Calculated properties

## (100)-oriented CsBaI3 surface (Pnma), 9.1 Å thick film
PBEsol+D3(BJ) results
remark: doubtful: it includes the strain energy of another functional's geometry
surface energy: 0.25 J/m²